r2SCAN+rVV10 predicts that Zr2CeO6 (#59) has a formation energy of -3.7 eV per atom.
r²SCAN gives V12B16H (#35) a magnetic moment of 0.0 μB per atom.
diode avalanche simulation with ionisation coefficients from HSE06-matched PBE bands and PBE phonons predicts that a 1.4-micrometre layer of Al3GaAs3P containing 1 × 10¹⁵ dopant atoms per cubic centimetre has a breakdown voltage of 67.0 V.
HSE gives CaTl2O4 (#227) a calculated least direct gap of 2.02 eV.
r2SCAN+rVV10 predicts that the NiBaPoO6 (2-1-11) surface (#149) (NSP calculation) (remark: may be polar) has a surface energy of 1.0 J/m².
PBEsol gives Ge: germanium with 1 B and 1 N added, and 3 Ge removed, in charge state −1, structure db0dca an energy from the start of 0.11 eV.
r²SCAN gives KInO2 (R-3m) a density of 5.33 g/cm³, an energy above competing phases of -117 meV/atom and a cohesive energy of 4.05 eV/atom.
GGA-PBE gives LaZrSn (P4/nmm) a density of 6.62 g/cm³, an energy above competing phases of 15 meV/atom, a cohesive energy of 5.09 eV/atom and a states at Fermi level of 1.34 per eV per atom.
r2SCAN+rVV10 gives ZrKTe2 (#166) a volume of 31 Å³ per atom.
GGA-PBE predicts that H–Si–NH–Si–OH dimers has a strain and crowding energy of -0.03 eV per dimer and an ionisation energy of 3.97 eV.
r2SCAN gives MoS2–WS2 alloy (25% WS2) doped with Ta to 10^20.6 cm⁻³, grown at 800 °C, anion share 0 and a hydrogen partial pressure of 10^−4 bar, with a post-growth anneal at 675 °C (remark: hydrogen from H2 or its compound with the anion, whichever gives it the lower chemical potential) a log10 of the holes per cm³ of 20.60, a log10 of the solubility per cm³ of 20.66 and a supersaturation of -0.0392 eV.
PBEsol gives In2O3: In2O3 with 1 F and 2 H added, structure eabee0 an energy from the start of -0.38 eV.